Calculated properties

With r2SCAN, we obtain for AuAg3 (C2/m) a density of states within about 0.4 eV of the Fermi level of 0.257 states/eV per atom. With LDA, we obtain for a neutral missing silver atom in AgS2 (Pa-3) (supercell size: 24 atoms) a density of states within about 0.4 eV of the Fermi level of 0.450 states/eV per atom. With HSE06, we obtain for a neutral missing lanthanum atom (next to 7 Ga and 4 La) in La3Ga3Al (P-1) (supercell size: 28 atoms) a density of states within about 0.4 eV of the Fermi level of 0.546 states/eV per atom. With HSE06, we obtain for Cd substituting for Si in B20 NiSi (P213) (1 in 16) a density of states within about 0.4 eV of the Fermi level of 0.223 states/eV per atom.